Simulation summary

Within r2SCAN, the (110) surface of Y3Cu (space group P4/mmm) (7.3 Å film) is found to have a calculated energy gap of 0.00 eV.
Within HSE06, orthorhombic Ta$_{3}$W$_{2}$Mo (space group Cmmm) is found to have a calculated energy gap of 0.00 eV.